DFT results

Al2La (Fd-3m), La vacancy / PBEsol + dilute-defect thermodynamics with r2SCAN vibrations (remark: the same calculation in r2SCAN missed its lab check on diffusion in compounds) / log10 of the equilibrium defect concentration per lattice site at 400 °C in the stoichiometric crystal -12.2 / base-10 logarithm of the equilibrium number of defects per lattice site at 400 °C in off-stoichiometric material with 0.2 at.% excess aluminum -6.6 / base-10 logarithm of the equilibrium number of defects per lattice site at 400 °C in off-stoichiometric material with 0.2 at.% excess lanthanum -19.0
tetragonal LaSi<sub>2</sub> (I4<sub>1</sub>/amd), vacant La site (Va<sub>La</sub>) / PBEsol + dilute-defect thermodynamics with r2SCAN vibrations (remark: the same calculation in r2SCAN missed its lab check on diffusion in compounds) / log10 of the equilibrium defect concentration per lattice site at 400 °C in the stoichiometric crystal -8.2 / base-10 logarithm of the equilibrium number of defects per lattice site at 400 °C in off-stoichiometric material with 0.2 at.% excess lanthanum -18.6 / base-10 logarithm of the equilibrium number of defects per lattice site at 400 °C in off-stoichiometric material with 0.2 at.% excess silicon -4.6
cubic RuAl (Pm-3m), Ru antisite on the Al site (Ru<sub>Al</sub>) / r2SCAN + dilute-defect thermodynamics with r2SCAN vibrations (remark: not checked against measurements; uses lower magnetic states in which it wasn't relaxed) / log10 of the equilibrium defect concentration per lattice site at 400 °C in the stoichiometric crystal -6.7 / base-10 logarithm of the equilibrium number of defects per lattice site at 400 °C in off-stoichiometric material with 0.2 at.% excess aluminum -10.6 / base-10 logarithm of the equilibrium number of defects per lattice site at 400 °C in off-stoichiometric material with 0.2 at.% excess ruthenium -2.7
cubic Mo<sub>3</sub>Al (Pm-3n), Mo antisite on the Al site (Mo<sub>Al</sub>) / PBEsol + dilute-defect thermodynamics with r2SCAN vibrations (remark: not checked against measurements) / log10 of the equilibrium defect concentration per lattice site at 400 °C in the stoichiometric crystal -9.2 / base-10 logarithm of the equilibrium number of defects per lattice site at 400 °C in off-stoichiometric material with 0.2 at.% excess aluminum -15.8 / base-10 logarithm of the equilibrium number of defects per lattice site at 400 °C in off-stoichiometric material with 0.2 at.% excess molybdenum -2.7
HfSi2 (Cmcm), Hf vacancy / RPBE + dilute-defect thermodynamics with r2SCAN vibrations (remark: the same calculation in r2SCAN missed its lab check on diffusion in compounds) / log10 of the equilibrium defect concentration per lattice site at 400 °C in the stoichiometric crystal -5.0 / base-10 logarithm of the equilibrium number of defects per lattice site at 400 °C in off-stoichiometric material with 0.2 at.% excess hafnium -10.1 / base-10 logarithm of the equilibrium number of defects per lattice site at 400 °C in off-stoichiometric material with 0.2 at.% excess silicon -2.5
orthorhombic Ni<sub>2</sub>Si (Pnma), vacant Ni site (Va<sub>Ni</sub>), crystallographic site, multiplicity 4, oriented site-symmetry symbol .m., lowest-energy form of this kind found / PBEsol + dilute-defect thermodynamics with r2SCAN vibrations (remark: the same calculation in r2SCAN missed its lab check on diffusion in compounds) / log10 of the equilibrium defect concentration per lattice site at 400 °C in the stoichiometric crystal -7.0 / base-10 logarithm of the equilibrium number of defects per lattice site at 400 °C in off-stoichiometric material with 0.2 at.% excess nickel -8.6 / base-10 logarithm of the equilibrium number of defects per lattice site at 400 °C in off-stoichiometric material with 0.2 at.% excess silicon -2.6
tetragonal Hf<sub>2</sub>Si (I4/mcm), Si antisite on the Hf site (Si<sub>Hf</sub>) / PBEsol + dilute-defect thermodynamics with r2SCAN vibrations (remark: not checked against measurements) / log10 of the equilibrium defect concentration per lattice site at 400 °C in the stoichiometric crystal -18.6 / base-10 logarithm of the equilibrium number of defects per lattice site at 400 °C in off-stoichiometric material with 0.2 at.% excess hafnium -39.2 / base-10 logarithm of the equilibrium number of defects per lattice site at 400 °C in off-stoichiometric material with 0.2 at.% excess silicon -2.7
hexagonal Al<sub>5</sub>W (P6<sub>3</sub>22), Al antisite on the W site (Al<sub>W</sub>) / r2SCAN + dilute-defect thermodynamics with r2SCAN vibrations (remark: not checked against measurements) / log10 of the equilibrium defect concentration per lattice site at 400 °C in the stoichiometric crystal -10.8 / base-10 logarithm of the equilibrium number of defects per lattice site at 400 °C in off-stoichiometric material with 0.2 at.% excess aluminum -2.7 / base-10 logarithm of the equilibrium number of defects per lattice site at 400 °C in off-stoichiometric material with 0.2 at.% excess tungsten -20.4
Al2Y (Fd-3m), Y on Al's site / r2SCAN + dilute-defect thermodynamics with r2SCAN vibrations (remark: not checked against measurements) / log10 of the equilibrium defect concentration per lattice site at 400 °C in the stoichiometric crystal -13.3 / base-10 logarithm of the equilibrium number of defects per lattice site at 400 °C in off-stoichiometric material with 0.2 at.% excess aluminum -23.1 / base-10 logarithm of the equilibrium number of defects per lattice site at 400 °C in off-stoichiometric material with 0.2 at.% excess yttrium -2.7
hexagonal NbSi<sub>2</sub> (P6<sub>2</sub>22), Si self-interstitial (Si<sub>i</sub>), most favourable hollow-site position identified, excluding dumbbell configurations / r2SCAN + dilute-defect thermodynamics with r2SCAN vibrations (remark: not checked against measurements) / log10 of the equilibrium defect concentration per lattice site at 400 °C in the stoichiometric crystal -22.4 / base-10 logarithm of the equilibrium number of defects per lattice site at 400 °C in off-stoichiometric material with 0.2 at.% excess niobium -29.7 / base-10 logarithm of the equilibrium number of defects per lattice site at 400 °C in off-stoichiometric material with 0.2 at.% excess silicon -15.6
Ir (Fm-3m), interstitial Ir, Ir-Ir dumbbell on Ir's site, oriented about ⟨100⟩ / PBEsol + dilute-defect thermodynamics with r2SCAN vibrations (remark: not checked against measurements) / log₁₀ of the thermal-equilibrium defect concentration at 400 °C, in defects per lattice site -59.0
RhSi (Pnma), Rh on Si's site / r2SCAN + dilute-defect thermodynamics with r2SCAN vibrations (remark: not checked against measurements) / log10 of the equilibrium defect concentration per lattice site at 400 °C in the stoichiometric crystal -22.3 / base-10 logarithm of the equilibrium number of defects per lattice site at 400 °C in off-stoichiometric material with 0.2 at.% excess rhodium -2.7 / base-10 logarithm of the equilibrium number of defects per lattice site at 400 °C in off-stoichiometric material with 0.2 at.% excess silicon -40.0